We ran r²SCAN+rVV10 on a shorted metal-ferroelectric-metal structure of Pca2_1 HfO2(111) with Ru(0001) as top and bottom electrodes (6 cation planes thick, hcp Ru strained to fit the film, abrupt single-domain model, polarization counted from cubic fluorite, with 1/2 N added for each outermost cation at its top interface, polarized away from the top interface) (remark: the same calculation in HSE06 missed its lab check) and found that its electron barrier (interface that the polarization points away from) is 2.48 eV, its electron barrier (interface that the polarization points toward) is 2.31 eV, its hole barrier (interface that the polarization points away from) is 2.45 eV and its hole barrier (interface that the polarization points toward) is 2.62 eV.
When Si-O bond cleavage in Si(CH2OH)(OH)2-OSiH3 by OH⁻ in water (cluster model of a low-k film or silane monolayer) (associative pathway, 3 additional explicit waters, etchant concentration 1 mol/L) is calculated with ωB97M-V/SMD//B3LYP-D4 (remark: this method missed its lab check), the electronic energy of the reactant complex relative to the separated reactants is -90.0 kJ/mol, the electronic energy of the first transition state relative to the separated reactants (Si-O forms and H transfer) is -52.5 kJ/mol, the electronic energy of the intermediate relative to the separated reactants (adduct) is -90.8 kJ/mol, the electronic energy of the second transition state relative to the separated reactants (Si-O breaks) is -64.0 kJ/mol and the electronic energy of the product complex relative to the separated reactants is -87.5 kJ/mol.
We ran PBEsol ΔSCF on r²SCAN+rVV10 geometries on a Ti atom (in F3Ti; bonded to 3 F, and to 2 O of the surface) of the adsorbed product of the step O-H* + TiF4 → O-TiF3* + HF on TiO2(001) (anatase, hydroxylated, terminal OH at 4.7 nm⁻²) (at a coverage of 0.78/nm²) (remark: not checked against measurements; the real surface's full reconstruction is left out; the product may have lower forms; less sure, as electrons probably drifted into a level that the hole pulls down; less sure for a transition metal in a compound) and found that its core-level Ti 2p3/2 binding-energy shift (relative to Ti bonded to 4 F in gaseous TiF4) is -3.27 eV.
When polar orthorhombic ZrO2 (space group Pca2_1) with 6.25% of the cations replaced by Y and 3.12% of the anions replaced by Cl (zero stress, single Zr30Y2O62Cl2 SQS, single domain, axis 1 ∥ long axis, axis 3 ∥ P (fluorite reference)) is calculated with r²SCAN+rVV10 (remark: not checked against measurements), the piezoelectric constant e33 is -1.96 C/m², the piezoelectric constant e31 is -1.72 C/m², the piezoelectric constant e32 is -2.07 C/m², the piezoelectric constant e15 is -0.26 C/m² and the piezoelectric constant e24 is 0.66 C/m².